Simulation summary

Formula	Space group	System	Method	Remark	Result
monoclinic TlFe$_2$S$_3$ (100)	P2$_1$/m, monoclinic	terminated by S over Tl, from the bulk band edges	r²SCAN	-	ionization potential 5.26 eV
tetragonal Ba$_2$CoAuN (001)	P4/mmm, tetragonal	terminated by a half layer of CoAu over Ba$_2$N	r²SCAN	-	work function 3.38 eV
monoclinic Ge$_2$SiO$_6$	C2/c, monoclinic	Va$_\text{Si}^{0}$, Si-rich	r²SCAN	-	formation energy 11.48 eV
Mn$_{0.5}$Hf$_{0.5}$CoGe	Pnma, orthorhombic	chemically disordered alloy	r²SCAN	-	mean sizes of spin moments in atomic spheres (Hf) 0.08 μB; mean sizes of spin moments in atomic spheres (Mn) 3.76 μB; mean sizes of spin moments in atomic spheres (Co) 0.83 μB
tetragonal In$_2$TeSe$_2$	I4$_1$md, tetragonal	H$_\text{i}$	r2SCAN+rVV10 with HSE06 band edges	further charges may be stable	transition level above valence band (+1/-1) 1.53 eV; transition level below conduction band (+1/-1) 0.67 eV
tetragonal SnGeO$_4$	I4$_1$md, tetragonal	Va$_\text{O}^{0}$, site 8b at 0 0.19 0.27, O-rich	r²SCAN	-	unrelaxed formation energy 4.72 eV; change of net moment 0.0 μB
Eu4OBr6	P63mc	Eu migration by the interstitial mechanism, charge: 2, path: the easiest	r2SCAN+rVV10 on a learned potential's paths	-	migration barrier 1.87 eV
3R-MoSeS	R3m	-	r2SCAN+rVV10	-	volume 19.2 Å³/atom
4H-SiC	-	Va$_\text{Si}$	HSE	v_Si can rearrange into a lower defect; shallow levels aren't counted	highest stable charge 0 e
monoclinic TbO(OH)	-	(100) surface, terminated by H over 2 O, from the bulk band edges	HSE	4f levels left out	ionization potential 5.98 eV
WMoSe4	P-3m1	(0001) surface, ending in Se over W, Se, Se and Mo, from the bulk band edges	r2SCAN+rVV10	-	electron affinity 4.09 eV
beta-Si$_3$N$_4$	P6$_3$/m, hexagonal	Zn$_\text{Si}$	r2SCAN with HSE06 band edges	further charges may be stable	unpaired electrons (charge 0) 2; unpaired electrons (charge -1) 1; unpaired electrons (charge -2) 0.00
orthorhombic SrRuO$_3$	-	Cu as a dilute alloying solute	r²SCAN	it replaces Ru; with a chemical potential of -1.27 eV for the replaced atom	heat of solution from its element -0.61 eV
TlBaSBr	R3m	-	r2SCAN+rVV10	-	exfoliation energy 23.1 meV/Å²; exfoliation energy 102 meV/atom; exfoliation energy without relaxing the layer 30.6 meV/Å²; exfoliation energy from a better stacking 24.6 meV/Å²
Rb2Zn3S4	Ibam	(011) surface, ending in ZnS over Rb, from the bulk band edges	r²SCAN	-	electron affinity 2.26 eV
GdV$_{0.375}$Al$_{0.625}$O$_3$	Pnma, orthorhombic	chemically disordered alloy	r2SCAN+U	-	mixing energy 10.7 meV/atom; interaction parameter 0.229 eV per shared site; net spin moment 1.25 μB/atom; density 7.40 g/cm³; volume above Vegard's law 0.2 %